[DFT (r2SCAN)] Cu3InTe4 in P-4m2, (111) surface: electron work function = 4.93 eV
[DFT (r2SCAN)] Al₂ZnLi₃(116) surface in I4₁/amd: electron work function = 4.04 eV